a single Ta adatom at a B step (with a triangular microfacet) of Pt(111)
functional: PBEsol
remark: the adatom is metastable, as it's lower once it enters or rearranges the surface
distance to the nearest Pt atom (at the step's foot): 2.48 Å
Bader charge (at the step's foot): 1.49 e
magnitude of its Hirshfeld spin moment (at the step's foot): 0.00 μB